Crystal & Space group & System & Method & Remark & Result \\
\hline
amorphous InGaZnO4 with 6.9 OH per nm² & - & band of the torsion of OH bonded to Ga (mixed with the Ga-O stretch of O bonded to two Ga and two Zn; one mode per cell) at the reacting site before the step O-H* + O-ZnEt* → (O)2Zn* + C2H6 (earlier: ZnEt2 binds at O-H and loses Et as C2H6), 1.2 nm² cell & r2SCAN+rVV10 & such values missed their lab check in r2SCAN+rVV10; one small patch, and a learned potential made the glass & ω_harm 496 cm^-1; harmonic freq. (deuterated, H → D) 363 cm^-1 \\
baddeleyite-type hafnium oxide & - & Cd(Hf), charge 0, atom: O with 1 O at 1.49 Å and 3 Hf at 2.21 to 2.27 Å, 4.5 Å from the defect & DFT (r2SCAN) & - & O Bader charge q (ground state) -0.74 e; Bader charge difference Δq of O (defective minus pristine crystal) 0.55 e \\
one Mg atom on suspended single-layer 1H-MoTe2 containing one Mo vacancy & - & - & rev-vdW-DF2 on r2SCAN+rVV10 geometries & not checked against measurements; leaving the opening costs more & trans-sheet penetration energy barrier measured from the as-landed position 0.00 eV \\
the reaction Zr(N(CH3)2)3(Cp)* + H* → Zr(N(CH3)2)3* + CpH* on Al-terminated D023-ZrAl3(110) & - & - & harmonic transition-state theory on optB88-vdW//rev-vdW-DF2 & the same calculation in rev-vdW-DF2 missed its lab check on barriers; a lower path, on which other bonds change too, may exist; a lower minimum lies just before the saddle & log₁₀(k_1/s⁻¹), forward step, per site with θ = 1 for each adsorbed reactant, T = 200 °C -2.1; log₁₀(k_1/s⁻¹), forward step, per site with θ = 1 for each adsorbed reactant, T = 300 °C 0.4; log₁₀(k_1/s⁻¹), forward step, per site with θ = 1 for each adsorbed reactant, T = 400 °C 2.2 \\
the reaction SiH2Cl2* → SiH2Cl* + Cl* on Si-terminated CoSi2(111) precovered with 9.0 Cl per nm² & - & 1.12 nm² cell & harmonic transition-state theory on r2SCAN+rVV10//rev-vdW-DF2 & the same calculation in rev-vdW-DF2 missed its lab check on clean surfaces' barriers; the surface itself rearranges; the barrier may be too high, as the path starts above the reactants' lowest state; may include a further rebuilding of the surface & log₁₀ of the forward rate constant k_f (s⁻¹) at 200 °C -24.6; log₁₀ of the forward rate constant k_f (s⁻¹) at 300 °C -18.5; log₁₀ of the forward rate constant k_f (s⁻¹) at 400 °C -14.2 \\
cubic aluminum arsenide & - & O(As)-H(i) complex, charge 0 & DFT (r2SCAN) & - & Bader effective charge of an individual As atom at a distance of 4.0 Å from the defect center -1.98 e; Bader effective charge of an individual As atom at a distance of 4.3 Å from the defect center -1.98 e; mean Bader charge on 2 Al atoms at 4.3 Å from the defect centre 1.99 e; mean Bader charge on 2 As atoms at 4.4 Å from the defect centre -2.00 e; mean Bader charge on 2 Al atoms at 4.8 Å from the defect centre 1.99 e \\
amorphous indium gallium zinc oxide with an atomic ratio of In:Ga:Zn = 3:2:1 & - & Zn atom (neighbours O at 1.98, 1.99, 2.01 and 2.01 Å; nearest metal Ga at 3.29 Å; 2.78 Å from the defect) at interstitial H (charge +1; as a hydroxyl; nearest metals Ga at 2.5 Å, In at 2.7 Å, Zn at 2.8 Å, Ga at 3.1 Å and In at 3.1 Å) & HSE06 on r2SCAN geometries & such values missed their lab check; a learned potential made the glass; includes a lasting rearrangement of the glass & nuclear quadrupole coupling constant C_Q of ⁶⁷Zn -11.9 MHz; electric field gradient asymmetry parameter 0.62 \\
α-cristobalite SiO2(101) slab with 4.9 single Si–OH groups per square nanometer of surface & - & reaction Sn-O-H* + TiCl4 → Sn-O-TiCl3* + HCl (next cycle's ligand exchange; following O-H* + SnCl4 → O-SnCl3* + HCl and then O-SnCl3* + H2O → O-SnCl2(OH)* + HCl and then O-SnCl2(OH)* + H2O → O-SnCl(OH)2* + HCl and then O-SnCl(OH)2* + H2O → O-Sn(OH)3* + HCl; the grafted Sn is bonded to one O and one OH of the surface), 1.63 nm² cell & HSE06-D3(BJ)//r2SCAN+rVV10 & r2SCAN+rVV10 missed its lab check on barriers; a lower path may exist; the starting surface has a lower form & activation energy from the adsorbed state 0.56 eV; TS energy relative to isolated reactants -0.55 eV; E_a,rev (from adsorbed products) 0.22 eV; overall energy barrier including desorption (largest rise from any state to a subsequent one) 0.77 eV \\
interstitial O near the interface of amorphous HfO2 on amorphous Al2O3 & - & 0.9 Å into the amorphous Al2O3 from interface 2, bonded to 2 O at charge +2, bonded to 2 Al + 2 Hf at charge -2 & DFT (r2SCAN) & one site in one model; includes a wider rearrangement of the stack; the defect moves or rebonds away from this site; not converged with the cell's size; its depth differs with its charge; the same calculation in HSE06 missed its lab check & U_eff = E(q+1) + E(q−1) − 2E(q) at q = 0 1.10 eV \\
CHCCHCHC on the Al-terminated (10-11) surface of Ni2Al3 & - & - & rev-vdW-DF2 & this method missed its lab check & formation energy relative to CH4(g) and H2(g) 5.26 eV \\
addition of one C2H4NO2⁻ ligand to [Pb(C2H4NO2)(H2O)3]⁺ in water to form neutral [Pb(C2H4NO2)2] with loss of 3 H2O & - & ligand, in any protonation state: glycinate & ωB97M-V/SMD//B3LYP-D4 with no outer waters & this method missed its lab check; the method's mean absolute error on like measurements is 9.3 log units & base-10 logarithm of the binding constant K at 25 °C 10.0; standard reaction Gibbs energy at 25 °C -57.3 kJ mol⁻¹ \\
Ta2O5 (amorphous, 4.7 surface OH per nm²) & - & C atom (in C7H12NOZr; bonded to H, 2 C and Zr; one of 5 alike) of the adsorbed product of the step O-Zr(C5H5)(NMe2)2* + H2O → O-Zr(C5H5)(NMe2)(OH)* + HNMe2 (earlier: ZrCp(NMe2)3 binds at O-H and loses NMe2 as HNMe2), coverage 0.79 per nm² & r2SCAN on r2SCAN+rVV10 geometries & one small patch, and a learned potential made the glass; the surface is metastable, as it has a lower form; the product may have lower forms & ground-state q_Bader(C) -0.14 e; Bader charge on C in the core-hole state, including the charge of the hole -1.29 e; adsorbate Bader electron gain in the core-hole state (overstates charge transfer) 0.11; range of initial-state C 1s core-level shifts among like atoms (max − min) 0.16 eV \\
adsorbed CH2NCCH on θ-CuAl2(101) with mixed Al/Cu termination & - & - & detailed balance with unit sticking on RPBE//rev-vdW-DF2 & the same calculation in rev-vdW-DF2 missed its lab check on binding energies & log10 of the rate constant for desorption in s⁻¹ at 200 °C 1.9; log10 of the rate constant for desorption in s⁻¹ at 300 °C 4.8; log10 of the rate constant for desorption in s⁻¹ at 400 °C 6.8 \\
vanadium nitride & Fm-3m & in tension along [111], other stresses relaxed & DFT (r2SCAN) & in r2SCAN the structure is unstable, or nearly so, even before it's strained & volume strain ε_V in tension at ε = 30% 11.5 %; volume strain ε_V in tension at ε = 32.5% 12.6 %; volume strain ε_V in tension at ε = 35% 14.2 %; volume strain ε_V in tension at ε = 37.5% 15.9 %; volume strain ε_V in tension at ε = 40% 17.4 %; volume strain ε_V in tension at ε = 42.5% 19.1 % \\
the reaction Hf(MeCp)(NH)* → Hf(MeCp)* + NH* on Hf/N-terminated HfN(100) & - & - & optB88-vdW//rev-vdW-DF2 & this method puts whole depositions too far uphill & ΔE of reaction with adsorbates at infinite separation 1.99 eV \\
Al3Hf & I4/mmm & freestanding 1.88 nm thick membrane with (112) surface orientation, made, D022 structure, 8 atomic layers & DFT (r2SCAN) & this method missed its lab check on elements' work functions & electron work function 4.02 eV \\
Ga2O3 in the amorphous phase & - & Ga atom (bonded to 4 O; to 5 O without the defect; 3.44 Å from the defect) at an O vacancy holding two H (charge 0; as two H on metals; the missing O was bonded to 3 Ga; nearest metals Ga at 1.9 Å, Ga at 2.2 Å, Ga at 2.6 Å, Ga at 2.7 Å and Ga at 2.9 Å) & HSE06 on r2SCAN geometries & such values missed their lab check; a learned potential made the glass & ⁷¹Ga QCC (C_Q) -9.2 MHz \\
clean GaAs(110) slab & - & N atom (in H3N2; bonded to 2 H and N, and to Ga of the surface) of the adsorbed product of the step N2H4 → NHNH2* + H* (N2H4 dissociates at a bond to H), coverage 0.74 per nm² & r2SCAN on r2SCAN+rVV10 geometries & the product may have lower forms & ground-state q_Bader(N) -0.88 e; Bader charge on N in the core-hole state, including the charge of the hole -1.04 e; adsorbate Bader electron gain in the core-hole state (overstates charge transfer) 0.41 \\
amorphous indium gallium zinc oxide with an atomic ratio of In:Ga:Zn = 1:1:2 & - & Zn atom (bonded to 5 O at 1.97 to 2.18 Å), defect-free, quenched sample 7 & LAK on r2SCAN geometries & such values missed their lab check; a learned potential made the glass & nuclear quadrupole coupling constant C_Q of ⁶⁷Zn 19.1 MHz \\
wurtzite GaN co-doped with Ca (16.7% of cation sites) and Zr (16.7% of cation sites) & - & (0001) film at +2% biaxial strain, one quasi-random Ga32Ca8Zr8N48 cell, uniform polarization reversal through the layered hexagonal structure & r2SCAN+rVV10 & - & mean anion–cation relative displacement 1.074 Å; path-averaged effective charge of an anion -3.14 e \\
bare monoclinic ZrO2(-111) substrate & - & ordered monolayer of the thiol C7H8S (R-SH → RS* + H*, R = benzyl, H* on a surface anion), 4.51 molecules per nm², 2 per cell & rev-vdW-DF2 & this kind of calculation missed its lab check; such tilts were far too large; protons moved, so the layer isn't quite the equation's product & average chain tilt angle with respect to the surface normal 18 degrees \\
Ru(PF3)2* ⟶ Ru(PF3)* + PF3* on Ru/Si-terminated RuSi(110) with the CsCl structure and an Si areal density of 14.4 per nm² & - & 0.97 nm² cell & r2SCAN+rVV10//rev-vdW-DF2 & the same calculation in rev-vdW-DF2 missed its lab check on clean surfaces' barriers; an adsorbed state may be short-lived; the barrier may be too high, as the path starts above the reactants' lowest state; the surface itself rearranges & reverse activation energy relative to the separately adsorbed products 1.15 eV \\
sinoite (disilicon dinitride oxide) & - & Al(Si)-N(O) complex, in its lowest form at each charge & hybrid DFT (HSE06) & the supercell may bias an open shell's anisotropy; not checked against measurements & slope of the defect formation energy versus biaxial strain in the (001) plane (tensile positive) for charge state 0 -157 meV/%; strain derivative of the defect formation energy under uniaxial tension along [100], charge state 0 -49 meV/% \\
clean Cu(100) & - & surface Cu atom (bonded to 8 Cu, and to Al of the adsorbate; level with the adsorbate-free surface's top heavy atom; one of 3 alike) beside the adsorbed product of the step AlMe3 → AlMe2* + Me*, coverage 0.99 per nm² & RPBE ΔSCF on r2SCAN+rVV10 geometries & its lab check passed, but had no case like this; the product may have lower forms & Cu 2p3/2 core-level binding energy (CLBE, Fermi-level reference, aligned to one measured peak) 932.77 eV; ΔE_B(Cu 2p3/2) relative to the substrate line -0.04 eV \\
TaSi2 & P6222 & interstitial P, most stable site, P next to 4 Si and 4 Ta & DFT (r2SCAN) & - & net Bader charge of phosphorus -2.09 e; V_Bader(P) 17.9 Å^3 \\
niobium diboride & P6/mmm & Ge diffusion via vacancies, on Nb's site, paired with a vacancy of Nb & RPBE on r2SCAN geometries & not checked against measurements; an upper bound; activation energies built on it missed their lab check & E_m in the (001) plane 4.29 eV; upper-bound activation energy for migration in three dimensions 7.02 eV; highest transition-state energy among the impurity hops, referenced to the ground-state impurity–vacancy complex 0.62 eV \\
ligand redistribution ZrH2F2(g) + AlH3(g) → ZrH3F(g) + AlH2F(g) & - & - & collision-limit rate theory on r2SCAN-D4//ωB97X-D3(BJ) & not checked against measurements; no saddle was found, and the real rate may be far lower; the pair may be trapped as a complex & upper bound on log10(k_∞/cm³ molecule⁻¹ s⁻¹) at 100 °C -17.1; upper bound on log10(k_∞/cm³ molecule⁻¹ s⁻¹) at 200 °C -15.4; upper bound on log10(k_∞/cm³ molecule⁻¹ s⁻¹) at 300 °C -14.2; upper bound on log10(k_∞/cm³ molecule⁻¹ s⁻¹) at 400 °C -13.4 \\
(001)-oriented polar orthorhombic Hf0.5Zr0.5O2 (space group Pca2_1) between short-circuited (110)-oriented tungsten electrodes & - & 8 cation planes thick, ordered alloy, bcc W strained to fit the film, abrupt single-domain model, polarization counted from cubic fluorite, with Hf in place of all the outermost cations at its top interface, at the top electrode & RPBE on r2SCAN+rVV10 geometries & the same calculation in r2SCAN+rVV10 missed its lab check; includes any change in the interface's bonding & electron barrier change ΔΦ_n upon polarization switching (away from the electrode minus toward it) -0.46 eV \\
wurtzite aluminum nitride & P6_3mc & Ca(Al)-Ti(Al) complex, charge -1, spin 1/2, about Cs symmetry, nucleus: Ti with 4 N at 1.90 to 2.05 Å, part of the defect and with the most spin & hybrid DFT (HSE06) & - & N↑ − N↓ in the atom's Voronoi cell 0.873 electrons; N_s↑ − N_s↓ in the atom's PAW sphere 0.007 electrons; spin-up minus spin-down p occupation in the atom's PAW sphere 0.006 electrons; N_d↑ − N_d↓ in the atom's PAW sphere 0.826 electrons \\
the reaction CH3CH2I* → C2H5* + I* on Mo(110) precovered with 10.7 F per nm² & - & 1.12 nm² cell & RPBE//rev-vdW-DF2 & the layer has a lower arrangement that the search missed; the layer rearranges into a higher form than its reference, and a lower one may exist; any barrier to entering the layer is left out; further bonds break past the saddle & apparent activation barrier, referenced to the gas-phase reactant 0.31 eV \\
near-interface Au_Si in the Si4O5N2/Si(001) system & - & 3.4 Å into the Si from interface 1 & DFT (r2SCAN) & one site in one model; shallow levels aren't counted & energetically favored charge state with E_F at the VBM of silicon 0.00 e; charge state of lowest formation energy at the Si conduction band minimum -1 e \\
Ir(acac)(CO)2* → Ir(CO)2* + acac* on Ir(111) with 5.6 CO nm⁻² preadsorbed & - & 1.61 nm² cell, acac: acetylacetonate & rev-vdW-DF2 & this method missed its lab check on clean surfaces' barriers; DFT didn't follow the whole path; it binds differently on the clean surface & transition-state destabilisation relative to the clean surface, both energies referenced to the gas (positive = less stable) 0.75 eV \\